First-principles data

Crystal, Case, Functional, Remark, Result
5-layer MoS₂ stacked AbA BcB CbC AcA CaC from bottom to top, "sites lettered from the bottom, anions in capitals", optB86b-vdW, not checked against measurements; this method probably binds layers somewhat too strongly, interlayer binding energy per unit area per interface 25.29 meV/Å²
monolayer WS2 on a polar monolayer of α-In2Se3, "√7×√7 on 2×2 cells, rotated by 19°, the polar layer strained to fit, the polar layer's dipole towards WS2, which lies on its fourfold side", rev-vdW-DF2, not checked against measurements; sensitive to the choice of valence shells, binding energy per area between adjacent layers 14.67 meV/Å²; vdW gap d_vdW (atomic plane to atomic plane) 3.310 angstrom
"stack of α-In2Se3 (fourfold side down), α-In2Se3 (fourfold side up) and α-In2Se3 (fourfold side down) (bottom to top) in AbBcA BcAaB AbBcA stacking", "sites lettered from the bottom, anions in capitals", rev-vdW-DF2, not checked against measurements; sensitive to the choice of valence shells, interlayer binding energy per unit area per interface 16.66 meV/Å²
parallel bilayer of GaSe-type InS on SnSe2 sliding from AbC AbbA to AbC BccB stacking, "sites lettered from the bottom, anions in capitals, strained to a common lattice", rev-vdW-DF2, not checked against measurements; sensitive to the choice of valence shells, "interlayer binding energy (in AbC AbbA stacking) 16.80 meV/Å²; sliding energy barrier per cell from AbC AbbA stacking 22.05 meV per unit cell; sliding barrier normalized by interface area, starting from AbC AbbA stacking 1.709 meV/Å²; E_barrier for interlayer sliding out of AbC BccB stacking 15.55 meV per unit cell; peak interlayer shear stress (out of AbC AbbA stacking) 372 MPa"
a 4-layer stack of GaSe in AbbA CaaC AbbA BaaB stacking, "sites lettered from the bottom, anions in capitals", r²SCAN+rVV10, not checked against measurements, interlayer binding energy per unit area per interface 15.02 meV/Å²; electrostatic potential jump from the vacuum below to the vacuum above -1.4 mV; vertical 2D polarization (up is positive) -0.012 pC/m
8-layer stack of H-MoTe2 in AbA BcB CaC AbA BcB CaC AbA BcB stacking, "sites lettered from the bottom, anions in capitals", optB86b-vdW, not checked against measurements; sensitive to the choice of valence shells, interlayer binding energy per unit area per interface 24.98 meV/Å²
an antiparallel bilayer of MgBr2 on ZrSe2 sliding from AbC AcB to AbC BaC stacking, "sites lettered from the bottom, anions in capitals, strained to a common lattice", rev-vdW-DF2, not checked against measurements; sensitive to the choice of valence shells, "interlayer adhesion energy in AbC AcB stacking 15.36 meV/Å²; interlayer sliding barrier, starting from the AbC AcB stacking 17.08 meV per unit cell; area-normalized sliding barrier from AbC AcB stacking 1.371 meV/Å²; interlayer sliding barrier, starting from the AbC BaC stacking 7.47 meV per unit cell; maximum interlayer shear stress for sliding out of AbC AcB stacking 285 MPa"
a bilayer of HfSSe (Se-Hf-S from the bottom) on ZrS2 sliding from AbC AcB to AbC BaC stacking, "sites lettered from the bottom, anions in capitals, strained to a common lattice", rev-vdW-DF2, not checked against measurements; sensitive to the choice of valence shells, "interlayer adhesion energy in AbC AcB stacking 18.53 meV/Å²; interlayer sliding barrier, starting from the AbC AcB stacking 15.18 meV per unit cell; area-normalized sliding barrier from AbC AcB stacking 1.304 meV/Å²; interlayer sliding barrier, starting from the AbC BaC stacking 9.54 meV per unit cell; maximum interlayer shear stress for sliding out of AbC AcB stacking 287 MPa"
bilayer of α-In2Se3-type In2S3 (fourfold side down) sliding from AbBcA BaAcB to AbBcA CbBaC stacking, "sites lettered from the bottom, anions in capitals", rev-vdW-DF2, "not checked against measurements; rough, as the gap is nearly or fully closed; a layer's own planes slip at some shifts, so it may keep its form only by symmetry; this method probably binds layers somewhat too strongly", interlayer binding energy (in AbBcA BaAcB stacking) 16.42 meV/Å²